First-principles data

## aqueous oxidation of the Si-Si bond of SiH2(OH)-Si(SiH3)(GeH3)2 (a cluster model of SiGe) by peracetic acid, 3 further explicit waters, etchant at 1 mol/L, multistep oxidation
B3LYP-D4/C-PCM results
remark: this method missed its lab check
Gibbs free energy rise ΔG (25 °C, between the two barrier-defining points of ωB97M-V): 72.9 kJ mol⁻¹

## aqueous-phase hydrolysis by H2O of the Si–N bond of the SiO_xN_y model cluster Si(OSiH3)2(NH2)-NHSiH3, 3 further explicit waters, in pure water, associative path
B3LYP-D4/C-PCM results
remark: this method missed its lab check; ωB97M-V's Si-N barriers are far below those from measured etch rates
Gibbs free energy rise ΔG (25 °C, between the two barrier-defining points of ωB97M-V): 91.8 kJ mol⁻¹

## aqueous cleavage of the Si-Si bond of SiH3-SiH3 (a cluster model of silicon) by HO2⁻ (keeping its O-O bond), 3 further explicit waters, etchant at 1 mol/L, associative path
B3LYP-D4/C-PCM results
remark: this method missed its lab check
Gibbs free energy rise ΔG (25 °C, between the two barrier-defining points of ωB97M-V): 67.4 kJ mol⁻¹

## the aqueous cleavage of the In-O bond of In(OH)2(H2O)-OZn(OH)(H2O)2 (a cluster model of an oxide of In, Ga, Zn or Sn, such as IGZO or ITO) by HF with H3O⁺, 3 further explicit waters, etchant at 1 mol/L, its parts already together, a path on which the metal first binds the new group
B3LYP-D4/C-PCM results
remark: this method missed its lab check; the metal has fewer neighbors than in many solids, so may react far more easily than its film; the metal may hold too few waters; ωB97M-V's barriers on metals are below measured ones; forms with a further bridge, which can be much lower, were left out
Gibbs free energy rise ΔG (25 °C, between the two barrier-defining points of ωB97M-V): 33.5 kJ mol⁻¹

## the aqueous cleavage of the Hf-O bond of Hf(OH)3-OHf(OH)3 (a cluster model of HfO2) by oxalic acid, 3 further explicit waters, etchant at 1 mol/L, a path on which the metal first binds the new group
B3LYP-D4/C-PCM results
remark: this method missed its lab check; rough, as its top isn't a saddle; the metal has fewer neighbors than in many solids, so may react far more easily than its film; the metal may hold too few waters; ωB97M-V's barriers on metals are below measured ones; forms with a further bridge, which can be much lower, were left out
Gibbs free energy rise ΔG (25 °C, between the two barrier-defining points of ωB97M-V): 50.6 kJ mol⁻¹

## the aqueous cleavage of the Si-O bond of Si(CH3)(OH)2-OSiH3 (a cluster model of a low-k organosilicate) by water (helped by NH4⁺), 3 further explicit waters, etchant at 1 mol/L, associative path
B3LYP-D4/C-PCM results
remark: this method missed its lab check
Gibbs free energy rise ΔG (25 °C, between the two barrier-defining points of ωB97M-V): 117.0 kJ mol⁻¹

## oxidation of the Ge–H bond in the SiGe cluster model GeH(SiH3)(OH)–H by HO2⁻ in water, 3 further explicit waters, etchant at 1 mol/L, multistep oxidation
B3LYP-D4/C-PCM results
remark: this method missed its lab check; ωB97M-V's barriers for Ge and SiGe are far above those from measured etch rates
Gibbs free energy rise ΔG (25 °C, between the two barrier-defining points of ωB97M-V): 101.4 kJ mol⁻¹

## F⁻-induced Ge–Si bond scission in the SiGe model cluster Ge(SiH3)3-SiH3 in water, 3 further explicit waters, etchant at 1 mol/L, direct path with no adduct
B3LYP-D4/C-PCM results
remark: this method missed its lab check; ωB97M-V's barriers for Ge and SiGe are far above those from measured etch rates
Gibbs free energy rise ΔG (25 °C, between the two barrier-defining points of ωB97M-V): 189.3 kJ mol⁻¹

## aqueous cleavage of the Hf-N bond of Hf(NH2)3-NHHf(NH2)3 (a cluster model of a nitrogen-rich nitride of Hf) by H2O2 (keeping its O-O bond), 3 further explicit waters, etchant at 1 mol/L, a path on which the metal first binds the new group
B3LYP-D4/C-PCM results
remark: this method missed its lab check; rough, as its top isn't a saddle; the metal has fewer neighbors than in many solids, so may react far more easily than its film; the metal may hold too few waters; ωB97M-V's barriers on metals are below measured ones; forms with a further bridge, which can be much lower, were left out
Gibbs free energy rise ΔG (25 °C, between the two barrier-defining points of ωB97M-V): 36.6 kJ mol⁻¹

## breaking of the silicon-silicon bond in SiH(OH)2-SiH3 (a molecular model of silicon) by the OH⁻ ion in water, 3 further explicit waters, etchant at 1 mol/L, associative path
B3LYP-D4/C-PCM results
remark: this method missed its lab check
Gibbs free energy rise ΔG (25 °C, between the two barrier-defining points of ωB97M-V): 54.9 kJ mol⁻¹

## the aqueous cleavage of the Si-C bond of Si(OH)3-CH2NH2 (a cluster model of a low-k film, as made or after a plasma) by water, 3 further explicit waters, in pure water, associative path
B3LYP-D4/C-PCM results
remark: this method missed its lab check
Gibbs free energy rise ΔG (25 °C, between the two barrier-defining points of ωB97M-V): 109.0 kJ mol⁻¹

## aqueous cleavage of the In-O bond of In(OH)2(H2O)-OGa(OH)2(H2O) (a cluster model of an oxide of In, Ga, Zn or Sn, such as IGZO or ITO) by HCl, 3 further explicit waters, etchant at 1 mol/L, its parts already together, a path on which the metal first binds the new group
B3LYP-D4/C-PCM results
remark: this method missed its lab check; the metal has fewer neighbors than in many solids, so may react far more easily than its film; the metal may hold too few waters; ωB97M-V's barriers on metals are below measured ones; forms with a further bridge, which can be much lower, were left out
Gibbs free energy rise ΔG (25 °C, between the two barrier-defining points of ωB97M-V): 34.6 kJ mol⁻¹